DFT (PBEsol) predicts that PbSb2O6 (P-31m, no. 162) (uniaxial [1-100] strain of +1.5%) has an a of 5.386 Å, a cell parameter along the c axis of 5.340 Å, a mass per unit volume of 6.843 g/cm^3, an average nearest-neighbour interatomic distance of 2.069 Å, a minimum distance from Pb to its nearest neighbors of 2.554 Å and a distance from lead to the furthest atom in its first coordination sphere of 2.560 Å. Experiment gives unstrained PbSb2O6 (hexagonal, P-31m) a = 5.298, c = 5.375 Å (X-ray diffraction).